At the DFT-PBEsol level, N2 Ta1 Ti1 (P4/mmm) shows a mean atomic volume of 10 A^3/atom.

At the DFT-PBE level, O5 Sb1 Ta1 (P1) (P1 order with 33% unlike pairs) (remark: doubtful: it includes the strain energy of another functional's geometry) shows a ΔE_f of -2.0 eV atom⁻¹.